DFT results

Q: What does a mean-field microkinetic model on rev-vdW-DF2 (worse than guessing on published processes) give for thermal ALD of PtSi on Si-terminated PtSi(011) (axes b < a < c) from PtF6, then SiH3Cl (doses: 10 Pa for 2 s then 100 Pa for 10 s, with 5 s purges) (remark: this model missed its lab check; some by-products' volatility is assumed; saturation is unsure, as dense layers rebuild the surface; by-products leave only because the model's crowding weakens their binding; self-limited growth, off the film's composition)?
A: The net Pt growth per cycle (400 °C) is 1.1 atoms/nm² and the net Si growth per cycle (400 °C) is 0.70 atoms/nm².